amorphous InGaZnO4 with a low mass density of 5.24 g cm⁻³, O atom (bonded to 2 In, 1 Ga and 1 Zn; 2.84 Å from the defect) at an O vacancy (charge 0; the missing O was bonded to 2 Ga and 1 Zn; nearest metals Zn at 1.5 Å, Ga at 1.5 Å, Ga at 2.6 Å, In at 3.3 Å and In at 3.8 Å) by HSE06 on r²SCAN geometries (remark: such values missed their lab check; a learned potential made the glass; includes a lasting rearrangement of the glass) → ¹⁷O quadrupole coupling constant (C_Q) -1.99 MHz